r2SCAN+rVV10 gives CsTb5S8 (C2/m, no. 12) a shear modulus of 23 GPa and a Young's modulus of 59 GPa. DFT (PBEsol) gives Hf2TaNbC4 (R-3m, no. 166) a shear modulus of 214 GPa and a Young's modulus of 517 GPa. r2SCAN meta-GGA gives ZnSe2O5 (Pbcn) a shear modulus of 31 GPa and a Young's modulus of 81 GPa. r2SCAN meta-GGA predicts that Ta5Ge3 (I4/mcm, no. 140) has a shear modulus of 107 GPa and a Young's modulus of 275 GPa. In experiments on Fe2O3 (hematite, R-3c), the shear modulus is 92.8 GPa (298 K) and the Young's modulus is 275 GPa. r2SCAN+U gives Rh2O3(II)-type Fe2O3 (Pbcn, no. 60) a shear modulus of 96 GPa and a Young's modulus of 250 GPa. r2SCAN+rVV10 predicts that Y2Mn3Te3O18 (R-3c) has a shear modulus of 62 GPa and a Young's modulus of 161 GPa. r2SCAN meta-GGA predicts that Mo3Sb (P4/nmm, no. 129) has a shear modulus of 55 GPa and a Young's modulus of 139 GPa. r2SCAN meta-GGA gives In4HfRu(BO3)6 (P-1) a shear modulus of 79 GPa and a Young's modulus of 207 GPa. r2SCAN meta-GGA gives LuY2Ni (Pnma, no. 62) a shear modulus of 19 GPa and a Young's modulus of 50 GPa. r2SCAN meta-GGA gives TiCo5 (P4/mmm, no. 123) a shear modulus of 83 GPa and a Young's modulus of 219 GPa. r2SCAN meta-GGA predicts that HfFeCo (Imma, no. 74) has a shear modulus of 79 GPa and a Young's modulus of 204 GPa. r2SCAN meta-GGA gives half-Heusler NbCoSb a shear modulus of 59 GPa and a Young's modulus of 157 GPa. r2SCAN+rVV10 gives Sr2AuAs (Fm-3m, no. 225) a shear modulus of 30 GPa and a Young's modulus of 75 GPa. r2SCAN meta-GGA gives HfTa2C3 (P63/mcm, no. 193) a shear modulus of 193 GPa and a Young's modulus of 478 GPa. r2SCAN+U+rVV10 gives FeAsO4 (Pnma, no. 62) a shear modulus of 45 GPa and a Young's modulus of 108 GPa. DFT (PBEsol) gives Er3RhB4 (Pmmm, no. 47) a shear modulus of 98 GPa and a Young's modulus of 242 GPa. r2SCAN meta-GGA gives Cr23C6-type Ni23B6 a shear modulus of 97 GPa and a Young's modulus of 256 GPa. r2SCAN meta-GGA gives Zr2Fe2GeSi (Pmc21) a shear modulus of 89 GPa and a Young's modulus of 221 GPa. r2SCAN meta-GGA gives Nb8Au3N4 (R3m, no. 160) a shear modulus of 81 GPa and a Young's modulus of 214 GPa. r2SCAN meta-GGA predicts that MgIrO4 (P21/c, no. 14) has a shear modulus of 79 GPa and a Young's modulus of 204 GPa. r2SCAN meta-GGA predicts that CaNbO3 (Pnma) has a shear modulus of 83 GPa and a Young's modulus of 215 GPa. r2SCAN+rVV10 gives K2Zn13Te14 (P-4m2, no. 115) a shear modulus of 23 GPa and a Young's modulus of 58 GPa. r2SCAN meta-GGA gives Ba2BiAlO6 (P63mc, no. 186) a shear modulus of 80 GPa and a Young's modulus of 199 GPa. r2SCAN meta-GGA gives Na4Mo3Te5 (P21/c, no. 14) a shear modulus of 12 GPa and a Young's modulus of 31 GPa.